Simulation summary

compound	space group	case	functional	remark	result
AgTi$_{3}$(100) surface	P4/nmm, #129	4.3 Å thick	r2SCAN	doubtful: the cell's symmetry or starting geometry may have kept it from a lower structure	workfunction 3.5 eV
C$_{2}$PSV$_{4}$	P$\bar{6}$m2, #187	B$_{C}$ defect, 1/8 substitution	PBEsol+DMFT	-	maximum PM-phase persistent d-shell moment 0.237 Bohr magnetons; maximum short-time (τ = 0) d-shell moment 1.805 Bohr magnetons
zinc-blende indium monophosphide	-	Ta$_{In}$ defect, 1/16 substitution	PBEsol	-	substitution energy 1.6 eV
CrClBr2	C2/m	sheet, 1 layer	LAK	doubtful: it includes the strain energy of another functional's geometry	formation energy from the elements -1.3 eV atom⁻¹
Au$_{4}$In$_{3}$Pd$_{2}$	-	slab model of the (001) surface, thickness ≈ 8 Å, indices referred to the ordered cell	sX-LDA	-	calculated E$_{gap}$ 0.0 eV
Hf2AlB6	P6/mmm	(10-10) surface, 4.6 Å film	optB88-vdW	-	near-Fermi-level density of states (DOS, window half-width ≈ 0.2 eV) 0.443 states/eV per atom
Ag$_{2}$GeRb$_{2}$S$_{4}$	C2/c, #15	Ca$_{Ag}$ defect (site 1 of 2), 1/8 substitution	PBEsol	-	substitution energy -2.0 eV
Ni5Ga2Si	I4/mmm	(100) surface, 3.6 Å film	r2SCAN+rVV10	-	workfunction 4.7 eV
LuPo$_{2}$Tl(11$\bar{2}$0) surface	R$\bar{3}$m, #166	13.2 Å thick	optB88-vdW	-	ionization potential (IP) 4.4 eV
Ca3Cu2O4Br2	I4/mmm	neutral Ca interstitial, 33-atom cell, from the pure elements	LDA	doubtful: it includes the strain energy of another functional's geometry	formation enthalpy -0.9 eV
Cu$_{3}$Nb$_{2}$O$_{8}$(001) surface	P$\bar{1}$, #2	17.3 Å thick	r2SCAN+D3(BJ)	not the ground state	net spin moment 0.2 μB per atom
N$_{3}$NbTi$_{2}$	Immm, #71	W$_{Ti}$ defect, 25% W doping, -2% biaxial strain in the (010) plane	PBEsol	-	lattice parameter a 2.951 Å; lattice constant b 4.373 Å; lattice constant c 8.889 Å; avg. dopant–NN distance (6 neighbors) 2.137 Å; volumetric strain based on volume per atom 1.731 %
Mo$_{2}$Re$_{2}$S$_{5}$Te$_{3}$	Pm, #6	As$_{S}$ defect (site 4 of 5), 1/10 substitution	LDA	-	near-Fermi-level density of states (DOS, window half-width ≈ 0.4 eV) 0.399 states/eV per atom
Ru$_{2}$Si	-	slab model of the (010) surface, roughly 8 Å in thickness, outermost Ru sites occupied by Co	HSE12	-	calculated E$_{gap}$ 0.0 eV
PbSi$_{3}$	P$\bar{4}$m2, #115	Al$_{Pb}$ defect, 1/8 substitution	r2SCAN	-	substitution energy -0.6 eV
NbO$_{4}$V	Pmma, #51	Hf$_{Nb}$ defect, 1/4 substitution	PBEsol	-	near-Fermi-level density of states (DOS, window half-width ≈ 0.4 eV) 0.331 states/eV per atom; near-E$_{F}$ spin polarization 78.37 %; total magnetic moment per cell 6.939 Bohr magnetons; highest spin magnetic moment among all atomic sites 1.240 Bohr magnetons